Computed values

F-43m phase of BAs with Ge-for-B substitution at 3.12% of the B positions (doping level 1.1×10²¹ cm⁻³), periodic dopants in the neutral charge state, lattice vectors of the r2SCAN-relaxed undoped host, spin-orbit effects omitted | HSE06 on r²SCAN geometries (remark: not checked against measurements) | band velocity relative to the undoped band's (corrected for the array's band folding, at the Fermi surface): 1.02 | spectral weight kept by the unfolded band (at the Fermi surface): 83 % | share of the band on Ge (at the Fermi surface): 8.4 % | share of the band on the replaced atom before doping (at the Fermi surface): 1.4 %
GaP (F-43m) with Al on 3.12% of the Ga sites (7.7×10²⁰ cm⁻³), periodic array of neutral dopants, at the undoped r2SCAN lattice, no spin-orbit coupling | TASK on r²SCAN geometries (remark: not checked against measurements) | band velocity relative to the undoped band's (corrected for the array's band folding, conduction band, at the level that one electron per dopant would reach): 0.99 | spectral weight kept by the unfolded band (conduction band, at the level that one electron per dopant would reach): 98 % | share of the band on Al (conduction band, at the level that one electron per dopant would reach): 1.0 % | share of the band on the replaced atom before doping (conduction band, at the level that one electron per dopant would reach): 1.9 %
α-Ga2O3 (R-3c) with Sb on 3.12% of the Ga sites (1.3×10²¹ cm⁻³), periodic array of neutral dopants, at the undoped r2SCAN lattice, no spin-orbit coupling | HSE06 on r²SCAN geometries (remark: not checked against measurements) | band velocity relative to the undoped band's (corrected for the array's band folding, conduction band, at the level that one electron per dopant would reach): 0.94 | spectral weight kept by the unfolded band (conduction band, at the level that one electron per dopant would reach): 87 % | share of the band on Sb (conduction band, at the level that one electron per dopant would reach): 2.4 % | share of the band on the replaced atom before doping (conduction band, at the level that one electron per dopant would reach): 1.6 %
GaSb (F-43m) with Sn on 3.12% of the Ga sites (5.5×10²⁰ cm⁻³), periodic array of neutral dopants, at the undoped r2SCAN+rVV10 lattice, no spin-orbit coupling | r2SCAN (remark: not checked against measurements) | band velocity relative to the undoped band's (corrected for the array's band folding, at the Fermi surface): 0.99 | spectral weight kept by the unfolded band (at the Fermi surface): 91 % | share of the band on Sn (at the Fermi surface): 4.9 % | share of the band on the replaced atom before doping (at the Fermi surface): 1.5 %